First-principles data

C2H5 adsorbed on I-precovered Ir(111) with 4.8 I atoms per nm², cell cross-section 1.03 nm^2 | rev-vdW-DF2 | shortest adsorbate-to-substrate C–Ir bond distance: 2.14 Å | maximum C-H bond length within the adsorbate: 1.11 Å | C-C bond length of the adsorbed species: 1.52 Å